{"compound": "Ba3CrN3", "space_group": "P6_3/m", "method": "r²SCAN", "modulus of elasticity in shear [GPa]": 20.8, "E-modulus [GPa]": 52}
{"compound": "Ba7Bi3O2", "space_group": "I4/mmm", "method": "r²SCAN", "modulus of elasticity in shear [GPa]": 17, "E-modulus [GPa]": 44}
{"compound": "Hf9W4Se", "space_group": "P6_3/mmc", "method": "r²SCAN", "modulus of elasticity in shear [GPa]": 64, "E-modulus [GPa]": 167}
{"compound": "Sc4Os7Ge6", "space_group": "Im-3m", "method": "r²SCAN", "modulus of elasticity in shear [GPa]": 91, "E-modulus [GPa]": 237}
{"compound": "ordered Hg0.5Zn0.5Te", "space_group": "P-4m2", "method": "r2SCAN+rVV10", "modulus of elasticity in shear [GPa]": 18, "E-modulus [GPa]": 48}
{"compound": "TiNi2", "space_group": "Fd-3m", "method": "PBEsol", "modulus of elasticity in shear [GPa]": 99, "E-modulus [GPa]": 255}
{"compound": "Sr5Hg2", "space_group": "C2/c", "method": "PBEsol", "modulus of elasticity in shear [GPa]": 6, "E-modulus [GPa]": 17}
{"compound": "monoclinic BiMnO3", "space_group": "C2/c", "method": "r²SCAN", "modulus of elasticity in shear [GPa]": 55, "E-modulus [GPa]": 144}
{"compound": "Fe3NiP2", "space_group": "P-62m", "method": "r²SCAN", "modulus of elasticity in shear [GPa]": 98, "E-modulus [GPa]": 249}
{"compound": "ZnAlAsSe", "space_group": "Cc", "method": "r2SCAN+rVV10", "modulus of elasticity in shear [GPa]": 35, "E-modulus [GPa]": 90}
{"compound": "B8 AlP", "method": "r²SCAN", "modulus of elasticity in shear [GPa]": 56, "E-modulus [GPa]": 145}
{"compound": "Y4In3", "space_group": "R-3", "method": "r²SCAN", "modulus of elasticity in shear [GPa]": 28, "E-modulus [GPa]": 72}
{"compound": "Sc6Co2In", "space_group": "Immm", "method": "r²SCAN", "modulus of elasticity in shear [GPa]": 40, "E-modulus [GPa]": 101}
{"compound": "Ti4Pd15Au", "space_group": "P4/mmm", "method": "r²SCAN", "modulus of elasticity in shear [GPa]": 82, "E-modulus [GPa]": 214}
{"compound": "Ag2CdSnTe2Se2", "space_group": "Fmm2", "method": "r2SCAN+rVV10", "modulus of elasticity in shear [GPa]": 12, "E-modulus [GPa]": 33}
{"compound": "L12 YPt3", "method": "r²SCAN", "modulus of elasticity in shear [GPa]": 76, "E-modulus [GPa]": 200}
{"compound": "Sr2ZnS3", "space_group": "Pnma", "method": "r²SCAN", "modulus of elasticity in shear [GPa]": 32, "E-modulus [GPa]": 79}
{"compound": "GdCuW2O8", "space_group": "P-1", "method": "r2SCAN+U", "modulus of elasticity in shear [GPa]": 42, "E-modulus [GPa]": 112}
{"compound": "ZnCoSi2O6", "space_group": "C2/c", "method": "r2SCAN+U", "modulus of elasticity in shear [GPa]": 58, "E-modulus [GPa]": 147}
{"compound": "Al2BiAs", "space_group": "P-4m2", "method": "r2SCAN+rVV10", "modulus of elasticity in shear [GPa]": 34, "E-modulus [GPa]": 85}
{"compound": "Pb2OSe", "space_group": "P2_1/m", "method": "r²SCAN", "modulus of elasticity in shear [GPa]": 13, "E-modulus [GPa]": 32}
{"compound": "Lu3Al", "space_group": "P6_3/mmc", "method": "r²SCAN", "modulus of elasticity in shear [GPa]": 39, "E-modulus [GPa]": 94}
{"compound": "AgCuNiSnO4", "space_group": "P2/m", "method": "r²SCAN", "modulus of elasticity in shear [GPa]": 42, "E-modulus [GPa]": 114}
{"compound": "Y4In2O", "space_group": "I4/mmm", "method": "r²SCAN", "modulus of elasticity in shear [GPa]": 44, "E-modulus [GPa]": 110}
{"compound": "Li5BiO5", "space_group": "C2/m", "method": "r²SCAN", "modulus of elasticity in shear [GPa]": 57, "E-modulus [GPa]": 141}
{"compound": "ordered K1.5Na0.5RuO4", "space_group": "C2/c", "method": "r²SCAN", "modulus of elasticity in shear [GPa]": 17, "E-modulus [GPa]": 44}
{"compound": "NiRh2Zn3", "space_group": "P-3m1", "method": "r²SCAN", "modulus of elasticity in shear [GPa]": 74, "E-modulus [GPa]": 197}
{"compound": "Sr2Pt3", "space_group": "Cmce", "method": "r²SCAN", "modulus of elasticity in shear [GPa]": 35, "E-modulus [GPa]": 93}
{"compound": "Ti4GaSn", "space_group": "P-6m2", "method": "r²SCAN", "modulus of elasticity in shear [GPa]": 69, "E-modulus [GPa]": 175}
{"compound": "KCrSnS4", "space_group": "Pm", "method": "r²SCAN", "modulus of elasticity in shear [GPa]": 22, "E-modulus [GPa]": 56}
{"compound": "NbWNi6", "space_group": "Pmm2", "method": "r²SCAN", "modulus of elasticity in shear [GPa]": 96, "E-modulus [GPa]": 255}
{"compound": "zircon-type LuVO4", "method": "r2SCAN+D4", "modulus of elasticity in shear [GPa]": 59, "E-modulus [GPa]": 156}